First-principles data

Task: estimate the PBEsol on rescaled r2SCAN geometries result for C in an interstitial position (C_i) in zirconium nitride (ZrN) (space group #225) (most stable site, C takes a site of N and pushes that atom out, C next to 1 N, host N displaced off the lattice sites, C taken from diamond) (remark: not checked against measurements).
Answer: solution energy E_sol excluding zero-point energy 4.28 eV

Q: What does LAK on r2SCAN geometries give for an O atom (bonded to 2 In and 1 Zn; 2.55 Å from the defect) at interstitial H (charge -1; as H on metal; nearest metals Zn at 1.7 Å, In at 1.9 Å, Zn at 2.3 Å, In at 2.7 Å and In at 3.3 Å) in non-crystalline In–Ga–Zn oxide with [In]:[Ga]:[Zn] = 3:1:1 (remark: such values missed their lab check; a learned potential made the glass; usually not the lowest form at this charge; includes a lasting rearrangement of the glass)?
A: The oxygen-17 quadrupolar coupling C_Q is -2.83 MHz.